First-principles data

We ran r2SCAN+rVV10 on RuO4 adsorbed on a full inhibitor layer of butyltrihydroxysilane (bound by Si(nBu)(OH)3 → SiC4H11O3* + H*; 2.8 per nm²) on methylated amorphous SiO2 with 2.8 × 10¹⁴ Si-CH3/cm² and 1.4 × 10¹⁴ OH/cm² (SiOCH model) (1.45 nm² cell) (remark: one patch of a glass that a learned potential made; the slab may have a lower form) and found that its nearest-neighbor distance from the molecule's Ru to inhibitor O is 3.05 Å, its elevation of the precursor's Ru above the highest non-hydrogen atom of the undisturbed layer is -0.6 Å and its net Bader charge of the adsorbed molecule is -0.04 e.